crystal & space group & system & functional & remark & defect formation enthalpy ΔH$_f$ [eV] \\
\hline
Pt7Cu2 & P-31m & neutral B interstitial, 27-atom cell, Pt-rich & r2SCAN+SOC & doubtful: it includes the strain energy of another functional's geometry & 0.1 \\
ScNi7 & P-6m2 & neutral Ni vacancy (site 2 of 3), 24-atom cell, Sc-rich & optB86b-vdW & doubtful: it includes the strain energy of another functional's geometry & 0.9 \\
NbRhCo$_4$ & F$\bar{4}$3m, no. 216 & Rh$_{Nb}^{×}$, 24-atom cell, from the pure elements & HSE06 & doubtful: it includes the strain energy of another functional's geometry & -0.6 \\
In$_6$GaSb$_7$ & P1, no. 1 & Li$_{i}^{×}$, 28-atom cell, from the pure elements & PBEsol & doubtful & -0.5 \\
La2Zn4InGa3 & P-4m2 & neutral Zn interstitial, 30-atom cell, from the pure elements & PET-OMat-S (machine-learned potential) & - & 1.8 \\
La$_3$LuO$_6$ & R$\bar{3}$, no. 148 & La$_{Lu}^{×}$ (site 1 of 2), 40-atom cell, from the pure elements & PBEsol & - & 0.4 \\
MgZn3O4 & Cmmm & neutral O vacancy (next to 1 Mg and 5 Zn), 32-atom cell, from the pure elements & AM05 & doubtful: it includes the strain energy of another functional's geometry & 4.9 \\
Pd$_2$AuZn & P4/mmm, no. 123 & Pd$_{Zn}^{×}$, 32-atom cell, from the pure elements & BEEF-vdW & doubtful: it includes the strain energy of another functional's geometry & 1.3 \\
In$_6$Al$_2$N$_5$P$_3$ & Cm, no. 8 & V$_{P}^{×}$ (site 2 of 3), 32-atom cell, from the pure elements & HSE06 & doubtful: it includes the strain energy of another functional's geometry & 1.5 \\
HfPd$_2$Si$_2$ & I4/mmm, no. 139 & V$_{Hf}^{×}$, 25-atom cell, from the pure elements & PBEsol & - & 3.1 \\
SrY$_2$Te$_4$ & P2/m, no. 10 & V$_{Sr}^{×}$, 28-atom cell, from the pure elements & HSE06 & doubtful: it includes the strain energy of another functional's geometry & 5.5 \\
Ga$_2$AlNP$_2$ & Cm, no. 8 & V$_{P}^{×}$ (site 3 of 4), 36-atom cell, from the pure elements & r2SCAN & doubtful: it includes the strain energy of another functional's geometry & 1.4 \\
MgLaPd2 & R-3m & neutral La vacancy, 64-atom cell, from the pure elements & SevenNet-0 (machine-learned potential) & - & 3.1 \\
TiNb$_2$WAl$_{12}$ & Cmm2, no. 35 & Ti$_{Al}^{×}$ (next to 8 Al, 2 Ti and 2 W), 48-atom cell, from the pure elements & HSE06 & doubtful: it includes the strain energy of another functional's geometry & 0.7 \\
Zr$_6$CI$_{12}$ & R$\bar{3}$, no. 148 & V$_{I}^{×}$ (2-fold site), 38-atom cell, from the pure elements & PBEsol & - & 3.1 \\
HfFePtAl & F$\bar{4}$3m, no. 216 & Hf$_{Al}^{×}$, 32-atom cell, from the pure elements & HSE06 & doubtful: it includes the strain energy of another functional's geometry & 0.6 \\